Calculated properties

At the DFT (r2SCAN) level, Al (Fm-3m) (in tension along [100], other stresses relaxed) shows a tensile modulus at low strain of 100 GPa. At the r2SCAN-D4//ωB97X-D3(BJ) level, the gas-phase reaction Al(CH3CH(CH3)O)(CH3)2 + cyclo[OSiH2OSiH2OSiH2] → Al(OSiH2OSiH2OSiH2CH3)(CH3CH(CH3)O)(CH3) (second reactant: a molecular model of a siloxane ring of three Si; surface modeled: silica) (remark: not checked against measurements; the new group bends back onto the metal, which a surface may not allow) shows a molar reaction enthalpy ΔrH at T = 298 K of -134.0 kJ/mol. According to DFT (r2SCAN), an O atom (bonded to 4 In and 1 Zn at 2.04 to 2.53 Å) in non-crystalline In-Zn oxide of metal composition In:Zn = 5:1 (defect-free, quenched sample 1) (remark: such values missed their lab check; a learned potential made the glass) has an electric quadrupole coupling constant C_Q of the O-17 nucleus of 1.38 MHz and an EFG tensor asymmetry of 0.24. According to LC-ωPBE-D3(BJ)/SMD//B3LYP-D4, silicon–hydrogen bond scission in SiH2F-H on reaction with OH⁻ under aqueous conditions (3 further explicit waters, etchant at 1 mol/L, associative path) (remark: this method missed its lab check; the change with temperature is unreliable) has a per-bond log10 TST rate (rate in s⁻¹) for 1 M etchant at T = 80 °C of 3.8. At the r2SCAN on r2SCAN+rVV10 geometries level, a Si atom (in C3H9Si; bonded to 3 C, and to F of the surface) of reacted SiHMe3 (split into C3H9FSi (with F from the slab, with no bond to the surface) and H (on Si)) on Si(100)-(2×1) with the dangling bond of every dimer atom saturated by one F (coverage 0.85 per nm²) (remark: other products may be lower) shows a Bader charge on Si in the ground state of 2.91 e, a Bader charge on Si in the core-hole state, including the charge of the hole of 2.17 e and a Bader electrons gained by the adsorbate upon core-hole creation (overestimates the charge transfer) of 0.15. At the ωB97X-D3(BJ) level, gaseous AlCl2(Me-amd)⁺ (doublet, cation of: dichloro(N,N'-dimethylacetamidinato)aluminium) shows a central atom–ligand distance d(Al–Cl) of 2.060 Å, a central atom–ligand distance d(Al–N) of 1.984 Å, a θ_Cl-Al-Cl of 128 degrees, a smallest Cl–Al–N valence angle of 111 degrees, a θ_max(Cl–Al–N) of 112 degrees and a θ_N-Al-N of 65 degrees. According to LAK, Pd3P (No. 62) (r2SCAN structure, axes c < a < b) has a ballistic conductance per unit area across the (001) plane of 0.439 ×10¹⁵ S/m², a ballistic conductance per unit area across the (100) plane of 0.435 ×10¹⁵ S/m², a ballistic conductance per unit area across the (010) plane of 0.376 ×10¹⁵ S/m², a ballistic conductance per unit area across the (110) plane of 0.433 ×10¹⁵ S/m², a ballistic conductance per unit area across the (101) plane of 0.427 ×10¹⁵ S/m² and a ballistic conductance per unit area across the (011) plane of 0.418 ×10¹⁵ S/m². At the DFT-PBEsol level, rutile TiO2 with 1 Ti replaced by Si in a supercell of 8 formula units (stress-free, space group C2/m, the ideal rutile cell's axes a ≤ b, single domain at 0 K and fixed strain) (remark: the same calculation in r2SCAN+rVV10 missed its lab check; undoped rutile TiO2 comes out much too soft) shows an average total (electronic + ionic) dielectric constant of 109, a static dielectric constant along a of 89.0, a total (electronic + ionic) dielectric constant along b of 89.0 and a static permittivity εc of 149. According to hybrid DFT (HSE06), an interstitial Co atom (Co_{i}) in monoclinic hafnia (No. 14) (charge +2, spin 1/2, about Ci symmetry, nucleus: Hf with 7 O at 2.02 to 2.27 Å, 4.69 Å from the atom with the most spin, mean of 2 alike) has a Voronoi spin population of the atom of 0.002 electrons and a d contribution to the site's PAW-sphere spin magnetisation of 0.002 electrons. At the ωB97M-V/SMD//B3LYP-D4 with 12 explicit outer waters level, aqueous N2H4 (singlet; ligand, in any protonation state: hydrazine) shows a mean total outer-water charge ⟨Q_IAO⟩ of -0.21 e. At the RPBE//rev-vdW-DF2 level, the reaction Ru(CH2CHCHCH2)(PhEt)* → Ru(cyclo[C(CHCH3)CHCHCHCHCH])(CH2CHCHCH2)* + H* on Ru(0001) precovered with 1.3 PhEt per nm² (1.59 nm² cell, PhEt: ethylbenzene) (remark: the reactant is unbound in this method, so this means little) shows an activation energy (Ea) relative to the adsorbed reactant state of 0.71 eV. According to ωB97M-V/SMD//B3LYP-D4, the aqueous SiH2(OH)-Ge(SiH3)3 + HF2⁻ reaction (Si–Ge cleavage, SiGe cluster model) (3 further explicit waters, etchant at 1 mol/L, associative path) (remark: this method missed its lab check; no saddle was found, so a constrained structure stands in for it) has an electronic energy of TS1 (Si–F bond formation) relative to the isolated reactants of 7.0 kJ/mol. According to HSE06 ΔSCF on r2SCAN+rVV10 geometries, a surface Ga atom (bonded to H and 3 O; 1.9 Å below the adsorbate-free surface's top heavy atom) beside reacted trisilylamine (split into H8NSi3 (on O and Zn) and H (on Ga)) on bare, unpassivated amorphous InGaZnO4 (coverage 0.86 per nm²) (remark: its lab check passed, but had no case like this; one small patch, and a learned potential made the glass; other products may be lower) has a Ga 2p3/2 CLS relative to the substrate component of -0.10 eV. According to optB86b-vdW, an antiparallel bilayer of HfSe2 on GaSe sliding from AbbA BaC to AbbA CbA stacking (sites lettered from the bottom, anions in capitals, strained to a common lattice) (remark: not checked against measurements; sensitive to the choice of valence shells) has an interlayer binding energy (in AbbA CbA stacking) of 20.76 meV/Å², a sliding barrier (out of AbbA CbA stacking) of 24.59 meV per unit cell, a sliding barrier per area (out of AbbA CbA stacking) of 2.017 meV/Å², a sliding barrier (out of AbbA BaC stacking) of 7.09 meV per unit cell and a peak interlayer shear stress (out of AbbA CbA stacking) of 411 MPa. According to PBEsol (partly with r2SCAN force constants) + T-matrix and Boltzmann transport, an interstitial Fe atom (Fe_{i}) in wurtzite aluminum nitride (charge +1, 3 unpaired electrons, no free-carrier scattering, 1e20 defects/cm³) (remark: the same calculation in r2SCAN missed its lab check on dopants that give free carriers; the defect's scattering is probably a little low; leaves out scattering by the defect's spin or reorientation) has an average phonon-defect scattering rate at 2 THz due to force-constant changes only of 0.42 ns⁻¹, an average phonon-defect scattering rate at 3 THz due to force-constant changes only of 2.5 ns⁻¹, an average phonon-defect scattering rate at 4 THz due to force-constant changes only of 10 ns⁻¹, an average phonon-defect scattering rate at 6 THz due to force-constant changes only of 110 ns⁻¹, an average phonon-defect scattering rate at 8 THz due to force-constant changes only of 120 ns⁻¹ and an average phonon-defect scattering rate at 12 THz due to force-constant changes only of 150 ns⁻¹. According to DFT (r2SCAN), wurtzite-type Al0.67Sc0.33N with boron substituted on 8.33% of the cation sites ((0001) film at -3% biaxial strain, one quasi-random Al28Sc16B4N48 cell, single domain) (remark: the same calculation in r2SCAN+rVV10 missed its lab check) has a d33,f (clamped film, out-of-plane) of 5.91 pm/V.